We ran r2SCAN+rVV10 on TiGeTe4 (space group #36) and found that its rigidity modulus is 21 GPa and its Young modulus is 50 GPa.
When La3Mg5 (space group #65) is calculated with DFT-r2SCAN, the volumetric mass density is 3.76 g/cc, the E_hull (compound itself excluded from the hull) is 66 meV/atom, the cohesive energy (E_coh) is 2.62 eV/atom and the N(EF) is 0.81 per eV per atom.
We ran r2SCAN+rVV10 on monoclinic HfO2 (space group P21/c) and found that its calculated band gap is 4.59 eV. Experimentally, it has a band gap of 5.8 eV (monoclinic).
We ran DFT-r2SCAN on CoAl7Si8O28 (space group #1) (remark: the magnetic order is undecided) and found that its largest site-resolved magnetic moment is 2.82 μB, its Js is 0.10 T and its E(lowest non-FM order) − E(FM) is 0.0 meV per magnetic atom.
When AgZn2InTe4 (space group #82) (temperature: 300, carriers: electrons, doping: 19) is calculated with DFT-r2SCAN, the longitudinal elastic stiffness given to AMSET is 71 GPa.
When SrZn2As2 (space group #62) is calculated with DFT-r2SCAN, the rigidity modulus is 30 GPa and the Young modulus is 77 GPa.
When the (10-11) Sr3Ga4O9 surface (space group #155) is calculated with DFT-r2SCAN (remark: perhaps lowered by a distortion), the specific surface energy is 0.89 J/m².
We ran r2SCAN+U with 2.6 eV on Cr on CrVMoO7 (space group #2) (u: Cr 2.6) and found that its O₂ evolution overvoltage is 0.44 V, its free energy change from *OH to *O is 1.52 eV and its OH adsorption free energy is 1.67 eV.